Q: What does r²SCAN give for GaAl4B3Sb8 (space group #8)?
A: The mean first-shell distance at the Sb site is 2.483 Å.